low-density amorphous InGaZnO₄ (5.24 g/cm³), H atom (neighbours Zn at 1.72 Å (which has 3 O), In at 1.99 Å (5 O); nearest O at 2.83 and 2.83 Å) at an O vacancy holding one H (charge -1; as H on metal; the missing O was bonded to 2 In and 2 Zn; nearest metals Zn at 2.1 Å, In at 2.2 Å, In at 2.3 Å, Zn at 2.3 Å and Ga at 3.4 Å)
functional: HSE06 on r²SCAN geometries
remark: such values missed their lab check, which had only other elements; a learned potential made the glass; it may ionize in a larger cell; metals trap two of the electrons, and in HSE06 such forms are almost never as stable as charge +1
NQCC C_Q for ²H: 0.057 MHz
η_Q: 0.15